Compound  Case  Theory  Remark  Result
Ru(0001), with a full layer of H in fcc hollows  reaction RuCp2 → Ru(C5H5)* + C5H5* (RuCp2 = bis(cyclopentadienyl)ruthenium), 1.01 nm² cell  rev-vdW-DF2//r2SCAN+rVV10  r2SCAN+rVV10 missed its lab check on barriers; the saddle covers only part of the step; the saddle may be that of another motion  activation barrier (from the adsorbed state) 2.09 eV; transition-state energy (relative to the separated reactants) 1.57 eV
bare TiN(100)  inhibitor layer of benzoic acid (bound by PhCOOH → C7H5O2* + ½ H2), 1.78 nm² cell, 0.6 molecules per nm²  r2SCAN+rVV10  its electronic state is in doubt  mean length of the O-Ti bonds to the surface 2.11 Å; mean Bader charge of a molecule's largest adsorbed fragment -0.84 e; change in the cell's dipole moment from the uninhibited surface (positive if its positive end points outward) -0.20 e Å
clean (110) facet of W  reaction Hf(MeCp)2Me2 → C14H19Hf* + H* (by C-H scission; Hf(MeCp)2Me2 = dimethylbis(methylcyclopentadienyl)hafnium) at a full inhibitor layer of aniline (bound by aniline → C6H6N* + ½ H2; 2.7 per nm²), 1.48 nm² cell  r2SCAN+rVV10  -  reacting C-H distance at the transition state 1.59 Å; reacting H-W distance at the transition state 2.13 Å; reacting C-W distance at the transition state 2.94 Å
clean (110) facet of Mo  reaction Ta(NtBu)(NMe2)3 → Ta(NtBu)(NMe2)2* + NMe2* (Ta(NtBu)(NMe2)3 = (tert-butylimido)tris(dimethylamido)tantalum) at a full inhibitor layer of butanethiol (bound by BuSH → C4H9S* + ½ H2; 5.9 per nm²), less one molecule per cell,, 1.54 nm² cell, gas at 10 Pa  transition-state theory on rev-vdW-DF2//r2SCAN+rVV10  not checked against measurements; from a constrained structure, not a true saddle; its electronic state is in doubt; the inhibitors move aside, over an unknown barrier; with estimated vibrations  log10 of the rate constant of the reaction from the adsorbed state in s⁻¹ (250 °C) -49.3
α-cristobalite SiO2(101) with 4.9 Si-H per nm²  reaction Si-H* + RuCp2 → Si-Ru(C5H5)* + CpH (RuCp2 = bis(cyclopentadienyl)ruthenium), 1.63 nm² cell  HSE06-D3(BJ)//r2SCAN+rVV10  r2SCAN+rVV10 missed its lab check on barriers  activation barrier (from the adsorbed state) 2.50 eV; transition-state energy (relative to the separated reactants) 1.92 eV
bare Cu(111)  reaction Mo(C6H6)2 → C12H11Mo* + H* (by C-H scission), 0.88 nm² cell  r2SCAN+rVV10  -  C-H distance at the transition state (a bond that the reaction breaks) 1.55 Å; lower bound on the transition state's imaginary frequency 739 cm-1; zero-point correction to the transition-state energy (relative to the separated reactants) -0.21 eV
a-HfO2 (6.7 OH/nm²)  reaction [C4H10O3Si]H* + Hf(NMe2)4 → [C4H10O3Si]Hf(NMe2)3* + HNMe2 (Hf(NMe2)4 = tetrakis(dimethylamido)hafnium) at a full inhibitor layer of butyltrihydroxysilane (bound by Si(nBu)(OH)3 + OH* → SiC4H11O3* + H2O; 4.2 per nm²), 1.19 nm² cell, gas at 10 Pa  transition-state theory on ωB97M-V//r2SCAN+rVV10  not checked against measurements; one patch of a glass that a learned potential made; the reference layer relaxed to a lower form; with estimated vibrations  log10 of the net rate per site in s⁻¹, ignoring competing reactions (150 °C) -0.4; log10 of the net rate per site in s⁻¹, ignoring competing reactions (250 °C) -1.5; log10 of the net rate per site in s⁻¹, ignoring competing reactions (350 °C) -2.2
amorphous Al2O3 with 7.2 OH per nm²  reaction [C6H5O3P]H* + MoCl5 → [C6H5O3P]MoCl4* + HCl at a full inhibitor layer of phenylphosphonic acid (bound by PhPO3H2 + OH* → PC6H6O3* + H2O; 3.6 per nm²), less one molecule per cell,, 1.11 nm² cell  r2SCAN+rVV10  an unconfirmed saddle; one patch of a glass that a learned potential made; the reference layer relaxed to a lower form; the slab has a lower form  reacting H-Cl distance at the transition state 1.42 Å; reacting Mo-O distance at the transition state 2.11 Å; reacting O-H distance at the transition state 1.44 Å; reacting Mo-Cl distance at the transition state 2.56 Å
wurtzite CoO(0001) with 5.7 bridging OH per nm² (a model of cobalt's native oxide), carrying the product of O-H* + Mo(NtBu)2(NMe2)2 → O-Mo(NtBu)2(NMe2)* + HNMe2  H2 adsorbed, 1.40 nm² cell  HSE06-D3(BJ)//r2SCAN+rVV10  not checked against measurements; the reference surface relaxed to a lower form  molecular adsorption energy (negative if bound) -0.08 eV